First-principles data

Task: estimate the PBEsol result for Pt substituting for V in scheelite-type ScVO4 (space group I41/a) (1 in 4).
Answer: energy of substitution 8.29 eV

Q: What does HSE06 give for Ge substituting for As (site 2 of 3) in Ga2AlAs3 (space group C2, No. 5) (substitution level 1/24) (remark: doubtful: it includes the strain energy of another functional's geometry)?
A: The energy of substitution is 1.95 eV.

Q: What does PBEsol give for Au substituting for Nb in D022 niobium trialuminide (substitution level 1/9)?
A: The energy of substitution is 1.99 eV.

Q: What does rVV10 give for Sc substituting for Hf in ordered Hf0.5Zr0.5S0.5Se1.5 (space group P-3m1, No. 164) (substitution level 1/8)?
A: The energy of substitution is -0.07 eV.